{"compound": "Cu4HfSc3", "space_group": "R-3m, no. 166", "method": "DFT (r2SCAN)", "absorption of a small sphere in water (400 to 700 nm) [μm²/μm³]": 24, "absorption of a small sphere in water (700 to 1350 nm) [μm²/μm³]": 9.0}
{"compound": "Cr3MgO24S6", "space_group": "P1, no. 1", "method": "r2SCAN+U", "magnetisation [T]": 0.21}
{"compound": "Ba2LaSr3Te6", "space_group": "C2/m, no. 12", "method": "r2SCAN+rVV10", "formation energy [eV per atom]": -2.00}
{"compound": "Al3Gd2Ru", "space_group": "P6_3/mmc, no. 194", "method": "DFT (r2SCAN)", "net magnetic moment [μB per atom]": 2.46}
{"compound": "F8MoNa2", "space_group": "P1, no. 1", "method": "hybrid DFT (HSE06)", "calculated least direct gap [eV]": 4.43, "calculated band gap with spin-orbit coupling [eV]": 4.43}
{"compound": "TaNb4Ir5", "space_group": "P4/mmm", "method": "DFT (r2SCAN)", "nearest neighbours (Ta–Ir) [Å]": 2.78, "nearest neighbours (Nb–Ir) [Å]": 2.80}
{"compound": "Br4FTl5", "space_group": "I4/mmm, no. 139", "method": "r2SCAN+rVV10", "volume [Å³ per atom]": 32.5}
{"compound": "AgAuBa4O", "space_group": "Cmcm, no. 63", "method": "DFT (r2SCAN)", "electrons per atom (filled shells, O 2p)": 5.3, "band centre from the Fermi level (filled shells, O 2p) [eV]": -3.79}
{"compound": "Ti2V2C3", "space_group": "C2/m", "method": "DFT (r2SCAN)", "remark": "metallic, and in good metals electrons carry most of the heat", "electronic thermal conductivity by Wiedemann Franz at 300 K [W/(m K)]": 38, "bulk over shear modulus": 1.37, "longitudinal sound speed [km/s]": 9.07, "transverse sound speed [km/s]": 5.52, "mean sound speed [km/s]": 6.10, "Debye temperature [K]": 822, "minimum lattice thermal conductivity [W/(m K)]": 2.3}
{"compound": "La2Al3Ge", "space_group": "Pmm2", "method": "DFT (r2SCAN)", "remark": "metallic, and in good metals electrons carry most of the heat", "electronic thermal conductivity by Wiedemann Franz at 300 K [W/(m K)]": 17, "bulk over shear modulus": 1.30, "longitudinal sound speed [km/s]": 5.43, "transverse sound speed [km/s]": 3.35, "mean sound speed [km/s]": 3.69, "Debye temperature [K]": 378, "minimum lattice thermal conductivity [W/(m K)]": 0.80}
{"compound": "BLiSe4Tl2", "space_group": "I-4, no. 82", "method": "r2SCAN+rVV10", "energy above hull [meV/atom]": 51, "cohesive energy [eV/atom]": 3.41, "density [g/cm³]": 6.48, "formation energy with spin-orbit coupling [eV/atom]": -0.460}
{"compound": "ordered Zr0.25Ti0.75Sb0.5As0.5", "space_group": "P3m1, no. 156", "method": "DFT (r2SCAN)", "states at the Fermi level per eV per atom of its element (Zr 4d)": 0.51, "states at the Fermi level per eV per atom of its element (Ti 3d)": 0.77, "states at the Fermi level per eV per atom of its element (Sb 5s)": 0.005, "states at the Fermi level per eV per atom of its element (Sb 5p)": 0.043, "states at the Fermi level per eV per atom of its element (As 4s)": 0.001, "states at the Fermi level per eV per atom of its element (As 4p)": 0.025}
{"compound": "Ba4Bi3CuO12", "space_group": "I4/mmm, no. 139", "method": "r2SCAN+U", "nearest neighbours (Bi–O) [Å]": 2.07, "nearest neighbours (Cu–O) [Å]": 2.07, "nearest neighbours (Ba–O) [Å]": 3.00}
{"compound": "Mn5Nb4Sc", "space_group": "P4/mmm, no. 123", "method": "DFT (r2SCAN)", "colour CIELAB (L*)": 80, "colour CIELAB (a*)": 0.00, "colour CIELAB (b*)": 0.00, "colour CIELAB (C*)": 1}
{"compound": "AuPdSi2Y", "space_group": "I-4m2, no. 119", "method": "DFT (r2SCAN)", "permittivity at 633 nm (ε1)": -0.81, "permittivity at 633 nm (ε2)": 15}
{"compound": "GeRhTe4", "space_group": "C2/m, no. 12", "method": "r2SCAN+rVV10", "states at the Fermi level per eV per atom of its element (Rh 4d)": 0.27, "states at the Fermi level per eV per atom of its element (Ge 4s)": 0.041, "states at the Fermi level per eV per atom of its element (Ge 4p)": 0.11, "states at the Fermi level per eV per atom of its element (Te 5s)": 0.015, "states at the Fermi level per eV per atom of its element (Te 5p)": 0.52}